Calculated properties

| crystal | functional | remark | result |
|---|---|---|---|
| amorphous Ta62Al27Ba11 oxide | r2SCAN+rVV10 | a learned potential made the glass | specific heat capacity in the harmonic approximation at 500 K 0.398 kJ/(kg K); specific heat capacity in the harmonic approximation at 600 K 0.414 kJ/(kg K) |
| non-crystalline arsenic-tellurium-selenium-sulfur (17 at.% As, 13 at.% Te, 58 at.% Se and 12 at.% S) | r2SCAN with HSE06's shift | a learned potential made the glass | refractive index n at λ = 1550 nm 2.937 |